Calculated properties

We ran HSE06 on YVN2 (P63/mmc) and found that its computed direct band gap is 0.753 eV.

When the (110) facet of Sc2RuIn (P4/mmm, #123) (9.2 Å film) is calculated with AM05 (remark: doubtful: it includes the strain energy of another functional's geometry), the specific surface energy is 1.68 J/m2.

When the (100) facet of ScPd4Au3 (I4/mmm, #139) (4.1 Å film) is calculated with HSE06 (remark: doubtful), the D(E) averaged from about 0.2 eV below to about 0.2 eV above E_F is 0.206 states/eV per atom.

When Ta at the Nb position (Ta_Nb) in Hf3NbN4 (R-3m, #166) (1 in 4) is calculated with rev-vdW-DF2, the D(E) averaged from about 0.4 eV below to about 0.4 eV above E_F is 0.321 states/eV per atom.

When Cu at the Au position (Cu_Au) in Pt3Au (Pm-3m, #221) (1 in 8) is calculated with PBEsol, the substitutional energy is -0.60 eV.

We ran PBEsol on the (010) surface of MgCdHg3Te5 (Imm2) (9.2 Å film) and found that its electron affinity (EA) is 4.19 eV.

We ran HSE06 on a neutral In-on-P antisite (In_P) (next to 3 B) in InB4P5 (Cm, #8) (30-atom cell, from the pure elements) (remark: doubtful: it includes the strain energy of another functional's geometry) and found that its ΔE_f is 3.67 eV.

When Re substituting for Ge in Zr3GeO8 (I-42m) (1 in 4) is calculated with HSE06 (remark: doubtful: differences from other cells or methods may come from unequal k-meshes, smearings or other settings), the maximum site-projected spin moment is 0.550 Bohr magnetons.